First-principles data

crystal  symmetry  case  theory  remark  result
Hf6 Sn2 Zn1  -  (10-10) thin film, about 13 Å thick (on the ordered crystal's own axes), with Pb for the outermost Sn  HSEsol  doubtful: the average over energy may be far from the value at the Fermi level itself, and can even change the other way  N(E) within ~0.2 eV of EF 0.687 states/eV per atom
In1 Pt4 Sr2 Zn3  P-4m2  point defect Ga_In, 1 in 4  r2SCAN+D3(BJ)-ATM  -  energy of substitution -0.4 eV
Cu2HgGeS3Te  Cm  (010) surface, 11.9 Å film  BEEF-vdW  -  conduction band minimum below the vacuum level 5.0 eV
Co1 Ge4 La2 Pt1 (110) surface  Amm2  4.6 Å film  HSE12s  -  N(E) within ~0.2 eV of EF 0.447 states/eV per atom
Ti5RhPd4  P4/mmm  -  PET-OMat-S (machine-learned potential)  -  lowest q = 0 optical phonon frequency ν_opt (minus sign if imaginary) 47.41 1/cm
Al5 Ni1 Ru4  P4/mmm  -  PBEsol  -  lowest q = 0 optical phonon frequency ν_opt (minus sign if imaginary) 84.62 1/cm
Co2 La4 Mg3  P2/m  -  PBEsol  -  average volume per atom 26 Å^3/atom
Al1 Cu1 Ti1  P-6m2  point defect Al_Cu×, 36-atom cell  LDA  -  N(E) within ~0.4 eV of EF 0.730 states/eV per atom
Pb2SiGeO6  Fm-3m  -  HSE06  -  calculated band gap Eg 1.7 eV
Br1 Sb1 Sr2  I4_1/amd  -  PET-MAD-S 1.6 (machine-learned potential)  -  average volume per atom 37 Å^3/atom
VIr3  Pm-3m  -  PBEsol  -  N(E) within ~0.2 eV of EF 0.563 states/eV per atom; average band velocity magnitude at EF 4.709 10⁵ m/s
C1 Pd2 V2 (10-11) surface  R-3m  7.3 Å film  HSE06  -  N(E) within ~0.2 eV of EF 0.554 states/eV per atom